First-principles data

cristobalite-like germanium diselenide (I-42d), Bᵢ defect by r²SCAN+rVV10 → B–Se nearest-neighbour bond length for charge 0 1.91 Å, B–Se nearest-neighbour bond length for charge -1 1.91 Å